Computed values

[GGA-PBEsol] tetragonal SrCuO2, 2 GPa: density of states within about 0.2 eV of the Fermi level = 0.176 states/eV per atom, mean Fermi velocity = 6.794 10⁵ m/s
[HISS] YB2C (Pmma): calculated band gap = 0.00 eV
[r²SCAN+rVV10] NiSb4Te7 (P-3m1), 4 GPa: lattice constant a = 4.076 Å, lattice constant c = 22.83 Å, density = 7.275 g/cm³, mean distance to the nearest neighbour = 2.896 Å, shortest distance from Te to its first shell of neighbours = 2.680 Å, longest distance from Te to its first shell of neighbours = 3.092 Å
[GGA-PBEsol] KInBr3 (R3): lowest optical phonon at the zone centre (negative if imaginary) = 34.38 cm⁻¹, mean electronic relative permittivity = 4.705, long-wavelength refractive index (mean over directions) = 2.169